Computed values

Calculations on a (01-15)-oriented surface of Zr2IrAl3 [No. 166] with r2SCAN meta-GGA yield a surface energy of 2.06 J/m2.

Calculations on a (001)-oriented surface of manganese disilicide (MnSi2) [No. 123] with r2SCAN meta-GGA yield a surface energy of 2.05 J/m2.

With r2SCAN meta-GGA, we obtain for a (011)-oriented surface of ScIrCu [No. 74] a surface energy of 1.98 J/m2.

Calculations on the (112) surface of alpha-Cs2MoO4 [Pnma] with r2SCAN+rVV10 yield a surface energy of 0.37 J/m2.

With r2SCAN meta-GGA, we obtain for the (02-21) surface of Sc3Ni2 [R-3] (no spin) a surface energy of 1.44 J/m2.

Calculations on a (111)-oriented surface of LaPt2Zn4 [No. 136] with r2SCAN meta-GGA yield a surface energy of 1.23 J/m2.

Calculations on a (0001)-oriented surface of ZrAl4C4 [No. 164] with DFT (PBEsol) yield a surface energy of 1.22 J/m2.

Calculations on a (100)-oriented surface of SrCu3Ru4O12 [No. 204] with r2SCAN meta-GGA yield a surface energy of 1.41 J/m2.